DFT results

DEVSIM on a coarser mesh, from AMSET on HSE06's bands run on Pb2Se11 (P1), level: amset-hse06, length: 12, thickness: 3, oxide: 0.7, gates: 2, supply: 0.6, off: -8 finished: NMOS drive current in the ring oscillator = 819 μA/μm, on-state current I_ON of the ring's p-channel transistor = 674 μA/μm